Computed values

an isolated pair of neutral N and Zn atoms, lowest electronic state found, relative to the separate atoms by scalar-relativistic PBE0 (remark: not checked against measurements) -> interaction energy at a separation of 0.125 Å 10065.7 eV, interaction energy at a separation of 0.15 Å 7260.1 eV, interaction energy at a separation of 0.2 Å 4110.6 eV, interaction energy at a separation of 0.25 Å 2552.5 eV, interaction energy at a separation of 0.3 Å 1707.5 eV, interaction energy at a separation of 0.35 Å 1197.4 eV